Simulation summary

We ran LAK ΔSCF on r2SCAN geometries on an In atom (neighbours O at 2.17, 2.20, 2.23, 2.27, 2.30 and 2.39 Å; H at 1.97 Å; nearest metal In at 3.28 Å; 1.97 Å from the defect) at an O vacancy holding two H (charge 0; as two H on metals; the missing O was bonded to 3 In; nearest metals In at 1.9 Å, In at 2.1 Å, In at 2.1 Å, In at 3.7 Å and In at 3.7 Å) in indium gallium oxide (amorphous, 3 In per 1 Ga) (remark: not checked against measurements; a learned potential made the glass) and found that its In 3d core-level binding energy shift relative to the In average in the defect-free film is 0.20 eV. We ran r2SCAN+rVV10 on a slab model of the antipolar orthorhombic Pbca Hf0.5Zr0.5O2 (100) surface (free-standing, 6 cation layers) (indexing cell: 10.0 × 5.2 × 5.1 Å, cation order: alternating Hf/Zr planes, H2O coverage: 4 per 27 Å² cell on each face) (remark: this method missed its lab check) and found that its γ_surf (mean of both faces, relative to the crystal and free H2O at 0 K) is -1.00 J m⁻² and its total-energy change on adsorption per H2O added to the pristine slab (negative if stabilizing) is -1.338 eV. We ran harmonic transition-state theory on r2SCAN+rVV10//rev-vdW-DF2 on the reaction MoCp(NH)* + H* → Mo(NH)* + CpH* on Mo/N-terminated β-Mo2N(001) (remark: the same calculation in rev-vdW-DF2 missed its lab check on barriers; the saddle is only one stage's, and another may be higher; the barrier may be too low, as DFT didn't follow the whole path; DFT didn't follow the whole path; the saddle is mainly another motion than the bond's breaking) and found that its log10 of the forward rate constant in s⁻¹ at 200 °C, per site at unit coverages is -14.7, its log10 of the forward rate constant in s⁻¹ at 300 °C, per site at unit coverages is -9.8 and its log10 of the forward rate constant in s⁻¹ at 400 °C, per site at unit coverages is -6.4. When an In atom (neighbours O at 2.10, 2.15, 2.15, 2.16 and 2.22 Å; nearest metal Zn at 2.99 Å; 4.89 Å from the defect) at an O vacancy (charge +1; the missing O was bonded to 1 In and 3 Zn; nearest metals Zn at 2.0 Å, Zn at 2.2 Å, In at 2.4 Å, Zn at 2.8 Å and Zn at 3.4 Å) in indium zinc oxide (amorphous, 1 In per 3 Zn) is calculated with HSE06 on r2SCAN geometries (remark: a learned potential made the glass; it may ionize in a larger cell; this form is never the stable one in HSE06), the s-projected atomic spin population (PAW sphere) is 0.002 electrons, the atomic p spin population (PAW sphere) is 0.000 electrons and the atomic d spin population ρ_d within the PAW radius is 0.000 electrons.